Computed values

| Crystal | Case | Theory | Remark | Result |
|---|---|---|---|---|
| Li interstitial defect near the interface between SiO2 and the underlying Si3N4 | 3.2 Å into the amorphous SiO2 from interface 2, bonded to 3 O at charge +1 | DFT (r2SCAN) | one site in one model; shallow levels aren't counted | stable defect charge from VBM to CBM of amorphous Si3N4 1 e |
| Co(0001) clean surface | reaction ZnEt* → Zn* + Et* (further dissociation; following ZnEt2 → ZnEt* + Et*; the grafted Zn is bonded to three Co of the surface), 0.84 nm² cell | transition-state theory on r²SCAN+rVV10 | not checked against measurements | log k (base 10, s⁻¹), 100 °C 0.2; log k (base 10, s⁻¹), 200 °C 2.8; log k (base 10, s⁻¹), 300 °C 4.5; log k (base 10, s⁻¹), 400 °C 5.7 |